Simulation summary

Within r2SCAN+rVV10, HfIrPtSb2Sc (R3m, #160) is found to have a net spin moment of 0.00 Bohr magnetons per atom.